DFT results

Compound, Space group, Case, Functional, Remark, Result
monoclinic HfO2, P21/c, "substitutional phosphorus on the oxygen site, at the O site with 4 Hf neighbors (average distance 2.20 Å), spin moment 0 μB in the +5 charge state and 1 μB in the +4 charge state, with the +5 charge state in a metastable structure", HISS, it has rearranged away from the named sites; one charge is never the lowest (negative U); an unsure charge correction; one vibration describes it poorly; such values missed their lab check, "Huang–Rhys factor in charge state +5, starting from the geometry of charge state +4 35; ħω_eff, charge state q = +5, along the +5/+4 configuration coordinate 65 meV; Huang–Rhys factor in charge state +4, starting from the geometry of charge state +5 76; ħω_eff, charge state q = +4, along the +5/+4 configuration coordinate 31 meV; PL FWHM (0 K, electron capture, initial charge +5) 0.39 eV"
low quartz (SiO2), -, "interstitial iron, overall spin moment 3 μB when the defect charge is +1, 4 μB when it is 0, metastable arrangement when it is +1", DD-r²SCAN, one vibration describes it poorly; from an extrapolated curve; such values missed their lab check, "Huang–Rhys factor in charge state 0, starting from the geometry of charge state +1 100"